Computed values

Task: estimate the HSE06 on r²SCAN geometries result for a Zn atom (bonded to 5 O at 1.98 to 2.40 Å) in amorphous In-Zn oxide (In:Zn = 2:1) (defect-free, quenched sample 4) (remark: such values missed their lab check; a learned potential made the glass).
Answer: quadrupole coupling C_Q of ⁶⁷Zn -17.5 MHz

Q: What does r2SCAN meta-GGA give for a Zn atom (bonded to 4 O; 2.66 Å from the defect) at interstitial H (charge +1; as a hydroxyl; nearest metals Ga at 2.4 Å, Zn at 2.6 Å, Zn at 2.7 Å, In at 2.7 Å and Ga at 3.0 Å) in amorphous oxide with a metal composition of In:Ga:Zn = 2:1:3 (remark: such values missed their lab check; a learned potential made the glass)?
A: The quadrupole coupling C_Q of ⁶⁷Zn is -22.2 MHz and the field-gradient asymmetry η is 0.59.